Computed values

When the gas-phase dissociative ionization e⁻ + Mo(MeCp)(CO)(NO) → Mo(MeCp)(NO)⁺ + CO + 2 e⁻ is calculated with r²SCAN-D4//ωB97X-D3(BJ) (remark: not checked against measurements; the double hybrid and the other functionals disagree), the thermochemical threshold energy at 0 K is 8.60 eV. When thiophene adsorbed on Si(100)-(2×1), with one Cl on each dimer atom (coverage 0.85 per nm², intact) is calculated with r²SCAN+rVV10, the shortest nonbonded distance from adsorbate S to surface Cl is 3.71 Å. When the Cl–Sn pair (neutral atoms, isolated) (lowest electronic state found, head-on collision, by centre-of-mass energy) is calculated with scalar-relativistic r²SCAN (remark: not checked against measurements), the distance of closest approach (at 1000 eV) is 0.582 Å and the distance of closest approach (at 3000 eV) is 0.3927 Å. When a Si atom (bonded to 4 O at 1.59 to 1.65 Å; 1.9 Å into the amorphous SiO2 from the interface) in a stack of bilayer of a-Al$_{2}$O$_{3}$ on top of a-SiO$_{2}$ is calculated with HSE06 ΔSCF (remark: atoms' shifts narrowly missed their lab check; one small model of the interface; the frozen core made Si's shifts 12% too large in test molecules), the core-level Si 2p binding-energy shift (relative to the mean line inside the amorphous SiO2) is -0.24 eV. When the fragmentation of adsorbed Al(CH$_{3}$)$_{3}$Cl into Al(CH$_{3}$)$_{2}$Cl and CH$_{3}$ adspecies on Al-terminated Al$_{3}$Ti(110) is calculated with r²SCAN+rVV10//rev-vdW-DF2 (remark: this method puts whole depositions too far uphill; an adsorbate has partly split), the reaction energy (each species adsorbed separately) is -0.23 eV. When cubic Cd$_{3}$In (Pm$\bar{3}$m, No. 221) is calculated with LAK (remark: not checked against measurements; the lattice has imaginary phonons at 295 K in one or more functionals), the product ρλ of resistivity and mean free path (constant mean free path) is 8.44 ×10⁻¹⁶ Ω m². We ran rev-vdW-DF2 on SiHCl$_{3}$ on Si-terminated CoSi$_{2}$(111) (remark: this method missed its lab check) and found that its adsorption energy (negative if bound) is -0.39 eV and its formation energy (against HCl(g), SiH4(g) and H2(g)) is -2.81 eV. We ran HSE06 on r²SCAN geometries on an O atom (bonded to 3 In and 1 Zn; 3.07 Å from the defect) at an O vacancy (charge 0; the missing O was bonded to 4 In; nearest metals In at 2.2 Å, In at 2.2 Å, In at 2.4 Å, In at 2.4 Å and In at 3.1 Å) in amorphous In-Ga-Zn oxide (In:Ga:Zn = 4:2:3) (remark: such values missed their lab check; a learned potential made the glass) and found that its quadrupole coupling C_Q of ¹⁷O is 2.43 MHz.